Simulation summary

## grain boundary diffusion of H along the Σ5 (310)[001] symmetric tilt grain boundary in fcc Au
r2SCAN results
remark: this method missed its lab check
Em of interstitial H along [001]: 0.13 eV
Em of interstitial H along [1-30]: 0.25 eV